Q: What does LDA give for the (0 1 0) SrCaH4 surface (space group Pmc2_1, #26) (20.8 Å slab)?
A: The ionization potential (IP) is 4.06 eV.

Q: What does PBEsol+D3(BJ) give for a (010) thin film of CaF2 (calcium fluoride) (~7 Å thick, outermost F replaced by Br)?
A: The ionization potential (IP) is 7.50 eV.

Q: What does LDA give for NbMoV8Si6 (space group I-42m, #121)?
A: The volume per atom is 13.0 Å³ per atom.

Task: estimate the PBE result for Ir3Co8Ni3 (space group P3m1, #156).
Answer: E_form 0.06 eV per atom

Q: What does WC give for the (11-20) In2Au3Sb5 surface (space group R3m, #160) (6.7 Å slab) (remark: doubtful: it includes the strain energy of another functional's geometry)?
A: The surface formation energy is 0.22 J/m^2.

Q: What does PBE give for the (1 0 0) Mn2FeSn surface (space group Ama2, #40) (8.6 Å slab) (remark: doubtful)?
A: The surface formation energy is 1.45 J/m^2.

Task: estimate the revTPSS result for Cd3SSeTe (space group Imm2).
Answer: electron band mass 0.08 m₀

Q: What does rev-vdW-DF2 give for InGaSe2 (space group P-3m1, #164)?
A: The E_form is -0.50 eV per atom.